Calculated properties

Formula & Symmetry & Theory & Remark & Heat of formation [eV atom⁻¹] \\
\hline
Y2CoAg & P4/mmm & HSE & doubtful: it includes the strain energy of another functional's geometry & -0.31 \\
ScNbPt$_{2}$Sn$_{2}$ & No. 31 & r²SCAN & - & -0.95 \\
YbGd$_{2}$In$_{3}$ & No. 164 & r²SCAN & - & -0.60 \\
Pb$_{7}$Se$_{6}$Te & No. 12 & GGA-PBEsol & - & -0.51 \\